Calculated properties

Q: What does PBEsol give for ordered SrS0.25Te0.5Se0.25 (Cmmm)?
A: The energy of mixing from Sr4SSe3 and Sr4STe3 in the Cmmm structure is 39.20 meV/atom.